[LDA] monoclinic Ni3Al4 (space group C2/m, #12), lattice parameters set to Ni3Sn4 values: calculated band gap = 0.00 eV
[HSE06] monoclinic SnCO4 (space group C2, #5), under 7.5 GPa: calculated band gap = 2.75 eV